Sr₄V₄O₁₁ (Pm, monoclinic) | r2SCAN+U shifted to the HSE06 gap | static index of refraction (electronic only): 2.59 | electronic dielectric constant: 6.70 | refractive index at 589 nm: 3.66 | Δn(λ → ∞): 0.232 | birefringence at 589 nm: 2.630 | direct absorption edge (α = 1 μm⁻¹): 1.67 eV
BaSr₂SbN (P4/mmm, tetragonal) | r2SCAN+rVV10 | unscreened plasma frequency: 0.35 eV | √⟨v_F²⟩: 2.59 ×10⁵ m/s | minimum plasma energy ħω_p: 0.34 eV | maximum plasma frequency: 0.36 eV | resistivity scaling figure of merit ρλ for the best axis: 967 ×10⁻¹⁶ Ω m²
Y2FeNi (Amm2) | r2SCAN meta-GGA (remark: metallic, and in good metals electrons carry most of the heat) | B/G: 2.37 | longitudinal wave velocity: 4.36 km/s | shear wave velocity: 2.27 km/s | average speed of sound: 2.54 km/s | Debye temperature: 272 K | glass limit of κ_lat: 0.64 W/(m K)
La₂Y₃Ge₄ (P2₁/c, monoclinic) | r2SCAN meta-GGA | La 5d orbital occupancy per atom: 2.0 | EF-referenced center of mass of the occupied La 5d partial DOS: -1.97 eV | La 4f orbital occupancy per atom: 0.2 | EF-referenced center of mass of the occupied La 4f partial DOS: -1.24 eV | Y 4d orbital occupancy per atom: 1.9 | EF-referenced center of mass of the occupied Y 4d partial DOS: -2.02 eV
Nb4ZnC2 (Cmcm) | r2SCAN meta-GGA | average net Bader charge per Nb atom: 1.23 e | average net Bader charge per Zn atom: -1.07 e | average net Bader charge per C atom: -1.92 e
La₂CoGa₇ (P-4m2, tetragonal) | r2SCAN meta-GGA | size of the Co NMR quadrupolar coupling CQ: 58.2 MHz | highest Co NQR frequency: 12.5 MHz
Ti₂VIr (Fm-3m, cubic) | r2SCAN meta-GGA | spontaneous magnetization: 0.37 T | spin polarization at EF: -83 %
orthorhombic CaHfO3 (Pnma) | r2SCAN meta-GGA | calculated smallest same-k valence-to-conduction gap with SOC: 4.98 eV
Zr2Zn2Sn (Cmmm) | r2SCAN meta-GGA | maximum ρλ over the transport axes: 26.2 ×10⁻¹⁶ Ω m²
LiCrHfS₄ (Imma, orthorhombic) | r2SCAN meta-GGA | E_form: -1.51 eV atom⁻¹
Sr₂GeSe₂S₂ (Ama2, orthorhombic) | HSE06 hybrid DFT | calculated direct gap Eg^dir: 3.21 eV | calculated E_gap with SO coupling: 3.13 eV
Zr₂FeCu (P4/mmm, tetragonal) | r2SCAN meta-GGA | Cu-site Vzz: -0.49 ×10²¹ V/m² | EFG asymmetry parameter η at the Cu site: 0.00 | size of the Cu NMR quadrupolar coupling CQ: 2.61 MHz | highest Cu NQR frequency: 1.31 MHz
RbLiTiCl6 (P312) | r2SCAN+rVV10 | highest Cl NQR frequency: 8.51 MHz
MgTaFe4 (F-43m) | r2SCAN meta-GGA | μ_Mg: -0.14 Bohr magnetons | μ_Ta: -0.91 Bohr magnetons | μ_Fe: 2.29 Bohr magnetons
V₅SiC₂ (I4/mcm, tetragonal) | r2SCAN meta-GGA | CIE 1976 lightness: 79 | a* coordinate in CIELAB color space: 0.00 | b* value: 6 | CIELAB chroma: 6
Tl2AgCdBr5 (Cmc21) | r2SCAN+rVV10 | mean Tl Bader volume: 30.4 Å³ | mean Ag Bader volume: 22.7 Å³ | mean Cd Bader volume: 17.5 Å³ | mean Br Bader volume: 33.4 Å³
BaCoPdSb₂ (P4/nmm, tetragonal), Sb-121 Moessbauer spectrometry | r2SCAN meta-GGA | mean IS (vs. InSb): 0.39 mm/s
Y2NiGe6 (Amm2) | r2SCAN meta-GGA | stiffness coefficient c11: 158 GPa | stiffness coefficient c12: 47.2 GPa | stiffness coefficient c13: 46.2 GPa | stiffness coefficient c22: 174 GPa | stiffness coefficient c23: 50.7 GPa | stiffness coefficient c33: 196 GPa
Mg6NiCu (Amm2) | r2SCAN meta-GGA | crystal density: 3.08 g/cc
α-potassium octahydridotriborate | r2SCAN meta-GGA | stiffness coefficient c46: -1.5 GPa
Sm₅Tl₃ (I4/mcm, tetragonal) | r2SCAN meta-GGA | unscreened plasma frequency: 1.95 eV | √⟨v_F²⟩: 2.85 ×10⁵ m/s | figure of merit ρ0λ: 42.6 ×10⁻¹⁶ Ω m² | minimum plasma energy ħω_p: 1.30 eV | maximum plasma frequency: 2.83 eV | resistivity scaling figure of merit ρλ for the best axis: 23.3 ×10⁻¹⁶ Ω m²
BaAg₂GeSe₂S₂ (C2, monoclinic) | r2SCAN+SOC | valence-band spin-splitting energy: 0.00 meV | valence-band spin-splitting strength αv: 0.09 eV Å | spin-splitting energy ΔE (CB): 0.00 meV | SOC-induced spin-splitting parameter α (conduction band): 0.09 eV Å
SrIn₄ (Cmcm, orthorhombic) | r2SCAN meta-GGA | Im ε_inter at ħω = 3 eV: 7.4 | Im ε_inter at ħω = 5 eV: 3.4
Sr₂FeCuSn₄ (Amm2, orthorhombic) | r2SCAN meta-GGA | maximum ρλ over the transport axes: 80.5 ×10⁻¹⁶ Ω m²